First-principles data

## TaIr2RuSi2 (space group I4mm)
rev-vdW-DF2 results
volume: 13.9 Å³ per atom

## SrPd2In (space group P63/mmc)
DFT-r2SCAN results
volume: 23.7 Å³ per atom